Calculated properties

RPBE run on interface-adjacent O vacancy for o-HfO₂(100) on a-SiO₂, 3.0 Å into the orthorhombic HfO2 from interface 1, total charge 0, reaction: among the atoms of the O vacancy + H2, a step that breaks Hf-H and forms Hf-H and Hf-H (remark: one path at one site in one model; a more direct path may be much lower; a doubtful saddle; no saddle lies above both ends; not checked against measurements) finished: activation energy for the reverse reaction, E_a,r = 0.44 eV
HSE06-D3(BJ)//r2SCAN+rVV10 with a ωB97M-V cluster correction run on (0001)-oriented SiO₂ in the α-quartz phase with an uncovered, siloxane-bridged surface, reaction SiH2(NEt2)2 → SiH2(NEt2)* + NEt2* (dissociative adsorption), in-plane supercell area of 1.44 nm² (remark: r2SCAN+rVV10 missed its lab check on barriers; another bond may react more easily; may be largely strain; the saddle may be that of another motion) finished: ΔE‡_rev = 0.00 eV